Computed values

compound & symmetry & system & functional & remark & result \\
\hline
clean (101̄0) surface of wurtzite ZnO & - & C atom (in CH3; bonded to 3 H, and to Zn of the surface) of the adsorbed product of the step AlMe2(OiPr) → AlMe(OiPr)* + Me*, coverage = 0.75/nm2 & r²SCAN ΔSCF on r²SCAN+rVV10 geometries & not checked against measurements; the product may have lower forms & core-level C 1s binding-energy shift (relative to C bonded to 3 H and Al in gaseous AlMe2(OiPr)) -1.72 eV; initial-state part of the C 1s shift (relative to C bonded to 3 H and Al in gaseous AlMe2(OiPr)) -0.01 eV; final-state (screening) part of the C 1s shift (relative to C bonded to 3 H and Al in gaseous AlMe2(OiPr)) -1.71 eV \\
SiO2 on the polar faces of 4H-SiC & - & C atom (bonded to 1 C at 1.52 Å and 3 Si at 1.97 to 1.98 Å; 1.6 Å from the defect's centre; 5.9 Å into the 4H-SiC from the interface at the C face (000-1) of 4H-SiC) at a Si vacancy (charge +2; 6.4 Å into the 4H-SiC from the interface at the C face (000-1) of 4H-SiC) in a stack & HSE06 ΔSCF & atoms' shifts narrowly missed their lab check; one small model of the interface; atoms move off their sites & core-level C 1s binding-energy shift (relative to the same atom without the defect) 1.86 eV \\
hydroxylated m-ZrO₂(1̄11) at a bridging OH coverage of 4.5 nm⁻² & - & C atom (bonded to 2 F and C) of intact adsorbed hexafluorobutadiene, coverage = 0.75/nm2 & r²SCAN ΔSCF on r²SCAN+rVV10 geometries & not checked against measurements & core-level C 1s binding-energy shift (relative to C bonded to 2 F and C in gaseous C4F6) -1.89 eV; initial-state part of the C 1s shift (relative to C bonded to 2 F and C in gaseous C4F6) -0.75 eV; final-state (screening) part of the C 1s shift (relative to C bonded to 2 F and C in gaseous C4F6) -1.14 eV \\
SiO₂(101) (α-cristobalite, OSiMe3: 2.4 nm⁻², OH: 2.4 nm⁻²) & - & C atom (in a molecule with no bond to the surface; bonded to 3 H and C; one of 3 alike) of intact adsorbed tBuCOOH, coverage = 0.61/nm2 & HSE06 ΔSCF on r²SCAN+rVV10 geometries & not checked against measurements; one of several forms of this termination; at best metastable, as a reacted form is lower & core-level C 1s binding-energy shift (relative to C bonded to 3 H and C in gaseous tBuCOOH, a mean over 3 such atoms) -0.75 eV \\
hydroxylated monoclinic HfO2(001), with 7.6 bridging OH per nm² & - & C atom (in C9H17N2Zr; bonded to 3 H and N; one of 3 alike) of the adsorbed product of the step O-H* + ZrCp(NMe2)3 → O-Zr(C5H5)(NMe2)2* + HNMe2, coverage 0.95 per nm² & PBEsol ΔSCF on r²SCAN+rVV10 geometries & not checked against measurements; the product may have lower forms & core-level C 1s binding-energy shift (relative to C bonded to 3 H and N in gaseous ZrCp(NMe2)3) -0.65 eV \\
clean α-Al₂O₃(0001) slab & - & C atom (bonded to 2 H, and to O and Al of the surface) of intact adsorbed CH2, coverage = 0.73/nm2 & r²SCAN ΔSCF on r²SCAN+rVV10 geometries & not checked against measurements & core-level C 1s binding-energy shift (relative to C bonded to 4 H in gaseous CH4) -1.11 eV; initial-state part of the C 1s shift (relative to C bonded to 4 H in gaseous CH4) 0.98 eV; final-state (screening) part of the C 1s shift (relative to C bonded to 4 H in gaseous CH4) -2.09 eV \\
4H-SiC & - & complex formed by a Ga-on-Si substitution and an interstitial H atom (Ga_Si–Hᵢ), 4H polytype, charge 0, on the Si site with 4 C at 1.89 to 1.90 Å, atom: C with 3 Si at 1.85 to 1.86 Å and 1 Ga at 1.92 Å, 1.9 Å from the defect & HSE06 ΔSCF on r²SCAN geometries & such values missed their lab check & core-level C 1s binding-energy shift (relative to the same site in the perfect crystal) -0.30 eV; core-level C 1s binding-energy shift (relative to the mean over C's sites in the perfect crystal) -0.27 eV \\
hydroxylated hexagonal La₂O₃(0001) (10.0 OH/nm²) & - & C atom (bonded to H and 2 C; one of 3 alike) of intact adsorbed pyridine, coverage = 0.83/nm2 & r²SCAN ΔSCF on r²SCAN+rVV10 geometries & not checked against measurements; one of several forms of this termination; the surface is metastable, as it has a lower form; a little less sure, as it converged slowly & core-level C 1s binding-energy shift (relative to C bonded to H and 2 C in gaseous pyridine, a mean over 3 such atoms) -0.98 eV; final-state (screening) part of the C 1s shift (relative to C bonded to H and 2 C in gaseous pyridine, a mean over 3 such atoms) -1.11 eV \\
clean Ir(111) surface & - & C atom (in CH3; bonded to 3 H, and to 2 Ir of the surface; one of 2 alike) of reacted SiMe3(NHSiMe3) (split into C4H13NSi2 (on Ir) and 2 × CH3 (on Ir)), coverage = 0.98/nm2 & r²SCAN ΔSCF on r²SCAN+rVV10 geometries & not checked against measurements; other products may be lower & core-level C 1s binding-energy shift (relative to C bonded to 3 H and Si in gaseous SiMe3(NHSiMe3), after adding the adsorbate-free surface's work function) 0.43 eV \\
Ru(0001), with a quarter layer of O in hcp hollows (2×2) & - & C atom (bonded to 3 C and Hf; one of 2 alike) of intact adsorbed Hf(MeCp)2Me(OMe), coverage 0.57 per nm² & r²SCAN ΔSCF on r²SCAN+rVV10 geometries & not checked against measurements; at best metastable, as a reacted form is lower & core-level C 1s binding-energy shift (relative to C bonded to 3 C and Hf in gaseous Hf(MeCp)2Me(OMe), after adding the adsorbate-free surface's work function) -0.12 eV; initial-state part of the C 1s shift (relative to C bonded to 3 C and Hf in gaseous Hf(MeCp)2Me(OMe), after adding the adsorbate-free surface's work function) 1.51 eV; final-state (screening) part of the C 1s shift (relative to C bonded to 3 C and Hf in gaseous Hf(MeCp)2Me(OMe), after adding the adsorbate-free surface's work function) -1.63 eV \\
clean Cu(111) surface & - & C atom (bonded to 2 H, O and C; one of 4 alike) of intact adsorbed Si(OEt)4, coverage = 0.67/nm2 & PBEsol ΔSCF on r²SCAN+rVV10 geometries & not checked against measurements & core-level C 1s binding-energy shift (relative to C bonded to 2 H, O and C in gaseous Si(OEt)4, after adding the adsorbate-free surface's work function) -0.51 eV \\
wurtzite AlN & P63mc & C on N's site next to Hf on Al's site, charge 0, atom: C with 3 Al at 1.92 Å and 1 Hf at 2.03 Å, part of the defect & PBEsol ΔSCF on r²SCAN geometries & such values missed their lab check & core-level C 1s binding-energy shift (relative to C on N's site at charge -1) 0.95 eV \\
clean, distorted cubic TaN(100) surface & - & C atom (bonded to 3 H and N; one of 3 alike) of intact adsorbed NMe3, coverage = 0.65/nm2 & PBEsol ΔSCF on r²SCAN+rVV10 geometries & not checked against measurements; the thin slab distorts; the surface is metastable, as it has a lower form; the slab is probably too thin, so it may be 0.4 eV off; the hole is probably overscreened in this small cell & core-level C 1s binding-energy shift (relative to C bonded to 3 H and N in gaseous NMe3, after adding the adsorbate-free surface's work function) -1.18 eV \\